Simulation summary

1. BaCa2Cl6 in P-31m: HSE calculated band-gap energy 7.03 eV
2. ZrTa2Se6 in P-31m: r2SCAN+D4 sliding barrier ΔE_slide 2.04 meV Å⁻², interlayer slip barrier (harder-to-shear interface if there are two) 2.04 meV Å⁻²
3. (11-3) Ca2ZnIrO6 surface in P21/c: r²SCAN surface energy per unit area 1.16 J/m2
4. Cu2CdSiTeSe3 in Cm: the study of doping limits (r2SCAN, against HSE06's band edges) n-type dopability limit below the conduction-band minimum (CBM) 0.616 eV, p-type Fermi-level pinning energy above the valence-band maximum 0.03 eV
5. WGe in P213: r²SCAN density 13.87 g cm⁻³, E_compound − E_competing phases 166 meV per atom, atomisation energy per atom 5.76 eV per atom, density of states at the Fermi level 0.56 per eV per atom
6. rhombohedral LaOF: r²SCAN bulk modulus 119 GPa
7. ordered Hg0.5Cd0.5Se0.5S0.5 in R3m, start: HSE06: G0W0 from HSE06 with spin-orbit coupling calculated band-gap energy 0.91 eV
8. ordered CdTe0.2Se0.8 in I-4m2: DD-r2SCANH with spin-orbit coupling lowest direct band-to-band transition energy minus band gap in DD-r2SCANH 0.00 eV
9. La3Rh2B2N3 in I4/mmm: r²SCAN cell volume per atom 15.0 Å³ per atom
10. Na5BiO5 in C2/m: r²SCAN cell volume per atom 13.7 Å³ per atom
11. CaZn2N2 in P-3m1: r²SCAN clamped-ion permittivity ε∞ computed with the r2SCAN functional 7.01
12. alpha-MgCl2: r2SCAN+rVV10 calculated smallest direct band-gap energy Eg,dir 6.35 eV; vs experiment: band gap = 9.2 eV